Simulation summary

Co1 Sc1 Si1 (space group #129), in the LuCoSi lattice by r2SCAN (remark: without LO-TO splitting) → highest zone-center phonon frequency 361 cm⁻¹
Cl4 F2 Rb2 Sn1 (space group #12) by r2SCAN (remark: doubtful: two programs disagree under PBEsol; without LO-TO splitting) → highest zone-center phonon frequency 536 cm⁻¹
Ba1 Nb1 O6 Sr1 Ti1 (space group #216) by MACE-MPA-0 (machine-learned potential) (remark: without LO-TO splitting) → highest zone-center phonon frequency 667 cm⁻¹
β-SrCN2 (space group #166) by PBEsol (remark: without LO-TO splitting) → highest zone-center phonon frequency 2045 cm⁻¹
Al3 As6 Ga2 In1 (space group #156), biaxially strained by +3% in the (0001) plane by r2SCAN (remark: without LO-TO splitting) → highest zone-center phonon frequency 371 cm⁻¹
C4 Si2 Ti1 W1 (space group #156) by r2SCAN (remark: without LO-TO splitting) → highest zone-center phonon frequency 859 cm⁻¹
In4 N3 Sb1 (space group #156), in the In4N3As lattice by PET-OMat-S (machine-learned potential) (remark: without LO-TO splitting) → highest zone-center phonon frequency 516 cm⁻¹
Mo1 Nb2 Ru1 (space group #225) by PBEsol (remark: without LO-TO splitting) → highest zone-center phonon frequency 229 cm⁻¹
Ca1 Ir1 La1 (space group #156), in the SrLaIr lattice by r2SCAN (remark: without LO-TO splitting) → highest zone-center phonon frequency 165 cm⁻¹
RuCuP (space group F-43m) by PET-OMAD-S (machine-learned potential) (remark: without LO-TO splitting) → highest zone-center phonon frequency 375 cm⁻¹
Ca1 Sr2 Te3 (space group #164) by LDA (remark: without LO-TO splitting) → highest zone-center phonon frequency 204 cm⁻¹
Cu1 Sc1 Se2 (space group #122) by LDA (remark: without LO-TO splitting) → highest zone-center phonon frequency 298 cm⁻¹
Ba2Rh (space group P-3m1) by HSE06 (remark: without LO-TO splitting) → highest zone-center phonon frequency 104 cm⁻¹
Ir2 Nb1 Zr2 (space group #71) by HSE06 (remark: without LO-TO splitting) → highest zone-center phonon frequency 238 cm⁻¹
ordered GeS0.8Se0.2 (space group #166) by LDA (remark: without LO-TO splitting) → highest zone-center phonon frequency 253 cm⁻¹
Cd3 S3 Te1 Zn1 (space group #6), biaxially strained by -1% in the (010) plane by r2SCAN (remark: without LO-TO splitting) → highest zone-center phonon frequency 302 cm⁻¹
Cd3ZnSe4 (space group Amm2), +3.6% shear strain between [010] and [100] by r2SCAN (remark: without LO-TO splitting) → highest zone-center phonon frequency 194 cm⁻¹
SrMg2SbBi (space group P3m1) by PBEsol (remark: without LO-TO splitting) → highest zone-center phonon frequency 233 cm⁻¹
ordered Mg0.75Cd0.25Te (space group #215) by PBEsol (remark: without LO-TO splitting) → highest zone-center phonon frequency 267 cm⁻¹
IrNiGe2 (space group Pmc21) by PBEsol (remark: without LO-TO splitting) → highest zone-center phonon frequency 274 cm⁻¹
YAl (space group Cmcm) by HSE06 (remark: doubtful: it relaxed to a cell whose proportions differ from the given one's by over 8%; without LO-TO splitting) → highest zone-center phonon frequency 325 cm⁻¹
In2GaAlAs3P (space group Cm), -1% biaxial strain in the (001) plane by HSE06 (remark: without LO-TO splitting) → highest zone-center phonon frequency 363 cm⁻¹
K2HgTe (space group Fm-3m) by PET-OMat-S (machine-learned potential) (remark: without LO-TO splitting) → highest zone-center phonon frequency 107 cm⁻¹
Mo1 Rh1 Ta1 Ti1 (space group #99) by PET-OMat-S (machine-learned potential) (remark: without LO-TO splitting) → highest zone-center phonon frequency 285 cm⁻¹